r2SCAN ΔSCF on r2SCAN+rVV10 geometries predicts that an S atom (bonded to O and 2 Cl) of intact adsorbed SOCl2 on (2×2)-O/Ru(0001) (0.25 ML, hcp hollow) (surface concentration Γ = 0.99 nm⁻²) (remark: at best metastable, as a reacted form is lower) has a S 2p3/2 BE (vs. E$_F$, one-point calibration to experiment) of 165.72 eV.
PBEsol ΔSCF on r2SCAN+rVV10 geometries gives an S atom (in SH; bonded to H, and to In of the surface) of the adsorbed product of the step H2S → SH* + H* (H2S dissociates at a bond to H) on bare InAs(110) (coverage 0.64 per nm²) (remark: its lab check passed, but had no case like this; the product may have lower forms) a binding energy E$_b$ of the sulfur 2p3/2 level with respect to the vacuum level of the surface without adsorbates (calibrated to one measured line) of 166.07 eV.
r2SCAN ΔSCF on r2SCAN+rVV10 geometries predicts that an S atom (bonded to H and C, and to Zr of the surface; donating an H bond to O) of intact adsorbed MeSH on monoclinic ZrO$_2$(-111) hydroxylated to 4.5 bridged OH groups/nm² (surface concentration Γ = 0.75 nm⁻²) (remark: its lab check passed, but had no case like this; at best metastable, as a reacted form is lower) has a binding energy E$_b$ of the sulfur 2p3/2 level with respect to the vacuum level of the surface without adsorbates (calibrated to one measured line) of 168.53 eV.
r2SCAN ΔSCF on r2SCAN+rVV10 geometries predicts that an S atom (bonded to H and C, and to Si of the surface) of intact adsorbed EtSH on bare 4H-SiC(11-20) (coverage 0.93 per nm²) (remark: its lab check passed, but had no case like this; at best metastable, as a reacted form is lower) has a binding energy E$_b$ of the sulfur 2p3/2 level with respect to the vacuum level of the surface without adsorbates (calibrated to one measured line) of 169.73 eV.